{"compound": "alpha-quartz SiO2 (0001)", "system": "thickness t = 12.7 Å", "lab value": "SiO2 (amorphous): electron affinity 0.9 eV (300 K, approximate)", "method": "GGA-PBEsol", "electron affinity χ [eV]": 4.69}
{"compound": "Bi2O2Se", "space_group": "I4/mmm", "system": "(101) surface, 11.0 Å film", "method": "GGA-PBE", "electron affinity χ [eV]": 3.08}
{"compound": "rhombohedral WSiC2 (11-20)", "space_group": "R3m", "system": "thickness t = 6.2 Å", "method": "GGA-PBEsol", "electron affinity χ [eV]": 4.71}
{"compound": "orthorhombic ordered Ga0.5Al0.5As (100)", "space_group": "Pmn21", "system": "thickness t = 6.1 Å", "method": "DFT-LDA", "remark": "doubtful: it includes the strain energy of another functional's geometry", "surface energy [J m⁻²]": 0.83}